GGA-PBEsol gives ZnCuMg4(100) surface [I422, #97] (slab thickness = 6.5 Å) (remark: doubtful) a DOS near EF (about ±0.2 eV) of 0.418 states/eV per atom.
HSE predicts that GdPd4In [F-43m] has a net magnetization of 1.18 μB per atom.
r²SCAN gives a neutral interstitial Li atom in VBaAsO6 [P312, #149] (supercell size: 27 atoms) a total magnetic moment per cell of 1 μB and a maximum site-projected spin moment of 0.311 μB.
GGA-PBEsol gives PtPd3K4Rb2Cs2Te8 [P1, #1] a formation energy from the elements of -0.78 eV atom⁻¹.